Simulation summary

compound  symmetry  functional  heat of formation per volume by the RPA [kJ/cm³]
Sc₂Pt₆B (scandium platinum boride)  #166  derived from r2SCAN and from the RPA on formation and cohesion (on r2SCAN's orbitals)  10.26